First-principles data

Zr$_{2}$Sb (space group #139), neutral v$_{Zr}$ center (8-fold site), supercell size: 30 atoms, chemical potential limit: Zr-rich / GAM (remark: doubtful: it includes the strain energy of another functional's geometry) / E$_{f}$: 1.9 eV
Zr10AlSnSb4 (space group C2), neutral Zr vacancy (6-fold site), 32-atom cell, from the pure elements / r2SCAN+SOC (remark: doubtful: it includes the strain energy of another functional's geometry) / E$_{f}$: 1.6 eV
In6NPSb4 (space group Pmm2), neutral In vacancy (next to 2 N), 24-atom cell, from the pure elements / HSE06 hybrid DFT (remark: doubtful: it includes the strain energy of another functional's geometry) / E$_{f}$: 2.5 eV
Sn$_{3}$PtS$_{4}$Se$_{4}$ (space group #6), neutral O$_{i}$ center, 24-atom cell, μ$_{i}$ = μ$_{i}$(pure element) / HSE06+D3(BJ) (remark: doubtful: it includes the strain energy of another functional's geometry) / E$_{f}$: -1.2 eV
Mg$_{2}$IrAl$_{3}$ (space group #194), neutral Al$_{Mg}$ center, 36-atom cell, μ$_{i}$ = μ$_{i}$(pure element) / DFT (PBEsol) / E$_{f}$: 0.4 eV
Y3NiSn5 (space group P31m), neutral Sn vacancy (10-fold site), 27-atom cell, from the pure elements / DFT-LDA (remark: doubtful: it includes the strain energy of another functional's geometry) / E$_{f}$: 1.2 eV
CaLaAuSn (space group #216), neutral Au$_{La}$ center, 32-atom cell, μ$_{i}$ = μ$_{i}$(pure element) / optB86b-vdW (remark: doubtful: it includes the strain energy of another functional's geometry) / E$_{f}$: 2.1 eV
Cd$_{2}$Zn$_{2}$S$_{3}$Se (space group #3), neutral v$_{Se}$ center, 32-atom cell, μ$_{i}$ = μ$_{i}$(pure element) / r2SCAN+D3(BJ)-ATM / E$_{f}$: 3.1 eV
alpha-SrGeP$_{2}$O$_{8}$, neutral P$_{i}$ center, 48-atom cell, μ$_{i}$ = μ$_{i}$(pure element) / r2SCAN+D3(BJ) / E$_{f}$: 4.2 eV
Hg$_{2}$Zn$_{5}$Se$_{2}$Te$_{5}$ (space group #1), neutral v$_{Zn}$ center (site 5 of 5), 28-atom cell, μ$_{i}$ = μ$_{i}$(pure element) / r2SCAN meta-GGA / E$_{f}$: 2.6 eV
BaSc$_{2}$HfO$_{6}$ (space group #26), neutral Sc$_{Ba}$ center, 40-atom cell, μ$_{i}$ = μ$_{i}$(pure element) / r2SCAN meta-GGA / E$_{f}$: 0.5 eV
Zr$_{3}$Ni$_{4}$Si$_{4}$ (space group #71), neutral Si$_{i}$ center, 33-atom cell, μ$_{i}$ = μ$_{i}$(pure element) / PET-OMat-S (machine-learned potential) / E$_{f}$: 2.0 eV
TiCu$_{6}$Al$_{6}$ (space group #12), neutral Al$_{Cu}$ center (site 2 of 2), 26-atom cell, μ$_{i}$ = μ$_{i}$(pure element) / DFT (PBEsol) / E$_{f}$: 0.5 eV
Sc$_{3}$Ni$_{4}$Ge$_{4}$ (space group #71), neutral Ni$_{Ge}$ center (9-fold site), 33-atom cell, μ$_{i}$ = μ$_{i}$(pure element) / DFT-LDA (remark: doubtful: it includes the strain energy of another functional's geometry) / E$_{f}$: 1.8 eV
Y2VIr3 (space group R-3m), neutral Ir-on-V antisite, 24-atom cell, from the pure elements / DFT (PBEsol) / E$_{f}$: 0.6 eV
InAl$_{7}$N$_{8}$ (space group #8), neutral N$_{i}$ center, 32-atom cell, μ$_{i}$ = μ$_{i}$(pure element) / HSE06 hybrid DFT (remark: doubtful: it includes the strain energy of another functional's geometry) / E$_{f}$: 4.2 eV
Ta$_{2}$VFe$_{3}$ (space group #194), neutral Va$_{Fe}$ center, 36-atom cell, μ$_{i}$ = μ$_{i}$(pure element) / DFT (PBEsol) (remark: doubtful) / E$_{f}$: 2.4 eV
GeAl$_{2}$O$_{4}$ (space group #40), neutral O$_{i}$ center, 42-atom cell, μ$_{i}$ = μ$_{i}$(pure element) / HSE06 hybrid DFT / E$_{f}$: -1.1 eV
Zr$_{10}$Ga$_{3}$Bi$_{3}$ (space group #189), neutral Ga$_{Zr}$ center (next to 3 Bi, 2 Ga and 10 Zr), 32-atom cell, μ$_{i}$ = μ$_{i}$(pure element) / r2SCAN meta-GGA / E$_{f}$: 0.7 eV
Ir$_{2}$CoNiAl$_{4}$ (space group #123), neutral Al$_{Ni}$ center, 32-atom cell, μ$_{i}$ = μ$_{i}$(pure element) / MACE-MPA-0 (machine-learned potential) / E$_{f}$: 1.4 eV
Hf3ZrN2 (space group C2/m), neutral N vacancy (next to 5 Hf and 1 Zr), 36-atom cell, from the pure elements / PET-MAD-S 1.6 (machine-learned potential) / E$_{f}$: 3.8 eV
InCr$_{4}$NiSe$_{8}$ (space group #216), neutral v$_{Cr}$ center, 28-atom cell, μ$_{i}$ = μ$_{i}$(pure element) / SevenNet-l3i5 (machine-learned potential) / E$_{f}$: 1.8 eV
Al$_{4}$AsSb$_{3}$ (space group #121), neutral v$_{As}$ center, 32-atom cell, μ$_{i}$ = μ$_{i}$(pure element) / DFT (PBEsol) / E$_{f}$: 3.6 eV
GaSb (space group P42/mnm), neutral Ga-on-Sb antisite, 32-atom cell, Ga-rich / DFT (PBEsol) (remark: doubtful) / E$_{f}$: 0.9 eV
WSTe, neutral S$_{W}$ center (6-fold site) in a sheet, 36-atom cell, μ$_{i}$ = μ$_{i}$(pure element) / LAK (remark: doubtful: it includes the strain energy of another functional's geometry) / E$_{f}$: 5.3 eV
NbW$_{3}$S$_{3}$Se$_{5}$ (space group #8), neutral v$_{W}$ center (site 1 of 3), 24-atom cell, μ$_{i}$ = μ$_{i}$(pure element) / vdW-DF-cx (remark: doubtful: it includes the strain energy of another functional's geometry) / E$_{f}$: 5.0 eV
In$_{3}$Ga$_{4}$AlAs$_{8}$ (space group #8), neutral v$_{In}$ center (site 1 of 3), 32-atom cell, μ$_{i}$ = μ$_{i}$(pure element) / r2SCAN+SOC (remark: doubtful: it includes the strain energy of another functional's geometry) / E$_{f}$: 3.6 eV
HfTi2Ni2Si3 (space group Pm), neutral Hf-on-Ni antisite (3-fold site), 32-atom cell, from the pure elements / PET-OMat-S (machine-learned potential) / E$_{f}$: 1.5 eV
SnSi6 (space group C2/m), neutral Si interstitial, 42-atom cell, Sn-rich / PET-OMAD-S (machine-learned potential) / E$_{f}$: 3.1 eV
In$_{7}$N$_{6}$As (space group #1), neutral v$_{N}$ center (site 3 of 6), 28-atom cell, μ$_{i}$ = μ$_{i}$(pure element) / HSE06 hybrid DFT (remark: doubtful: it includes the strain energy of another functional's geometry) / E$_{f}$: 1.5 eV
Mg$_{5}$Pd (space group #157), neutral v$_{Mg}$ center (next to 10 Mg and 2 Pd), supercell size: 72 atoms, chemical potential limit: Mg-rich / DFT (PBEsol) / E$_{f}$: 0.8 eV
TlAlI$_{4}$ (space group #14), neutral v$_{I}$ center (site 1 of 4), 24-atom cell, μ$_{i}$ = μ$_{i}$(pure element) / HSE06 hybrid DFT / E$_{f}$: 2.7 eV